surface-hydroxylated m-HfO2(-111) (2.3 OH_t and 2.3 OH_br per nm²), F atom (bonded to C, and to Hf of the surface) of intact adsorbed CF2, at a coverage of 0.76/nm² / HSE06 ΔSCF on r2SCAN+rVV10 geometries (remark: its lab check passed, but had no case like this; at best metastable, as a reacted form is lower; a bond of the surface opens) / core-level F 1s binding energy (from the vacuum level of the adsorbate-free surface, calibrated to one measured line) 690.86 eV